Calculated properties

* amorphous InGaZnO4, O atom (bonded to 3 In and 1 Zn; 3.21 Å from the defect) at an O vacancy (charge 0; the missing O was bonded to 2 In, 1 Ga and 1 Zn; nearest metals In at 2.0 Å, In at 2.1 Å, Ga at 2.4 Å, Zn at 2.4 Å and In at 3.2 Å): r2SCAN meta-GGA (remark: such values missed their lab check; a learned potential made the glass) quadrupole coupling C_Q of ¹⁷O 1.45 MHz, field-gradient asymmetry η 0.48